Calculated properties

| formula | symmetry | system | theory | remark | result | lab value |
|---|---|---|---|---|---|---|
| InAuPd4 | C2/m, #12 | P = 12 GPa | DFT-r2SCAN | - | cell volume per atom 15.1 Å³ per atom | - |
| FrRb2I2Br | Cm | - | DFT-HSE06 | - | calculated band gap 4.65 eV | - |
| CaAuAl6 | P4/mmm | - | DFT-HSE06 | - | bulk elastic modulus 78 GPa | - |
| ScRbO2 | P6_3/mmc, #194 | P = 6 GPa | LDA (VWN) | - | calculated band gap 3.34 eV | - |
| AgInGeSe4 | I-4 | +1% uniaxial strain along [001] | r2SCAN+D3(BJ) | - | cell volume per atom 26.0 Å³ per atom | - |
| Al2PAs | I-42d | - | PET-OMat-S+D3(BJ) (machine-learned potential) | - | formation enthalpy -0.49 eV atom⁻¹ | - |
| GaAs | - | +3.6% strain applied along the [111] axis | N12-SX | - | calculated minimum direct energy gap 1.086 eV; E_strain 15.53 meV atom⁻¹; tension-positive uniaxial stress 5.781 GPa | unstrained GaAs (sphalerite, F-43m): band gap = 1.43 eV (at Γ) |
| VTe2 | R3m, #160 | - | rVV10 | - | magnetization M 0.31 Bohr magnetons per atom | - |
| Mg4CsPAs2 | P4/mmm, #123 | - | optPBE-vdW | - | formation enthalpy -0.75 eV atom⁻¹ | - |
| Sn2InTi6 | P-62m, #189 | - | HSE12s | - | cell volume per atom 18.7 Å³ per atom | - |
| Ba2SeS5 | C2, #5 | - | r2SCAN+D3(BJ) | doubtful: it includes the strain energy of another functional's geometry | E_mix (ref. BaS3 and BaSe3, both Aea2) -4.899 meV atom⁻¹ | - |
| Ga2Ca2O5 | Fmmm, #69 | - | DFT-PBEsol | - | effective mass of electrons 0.32 mₑ | - |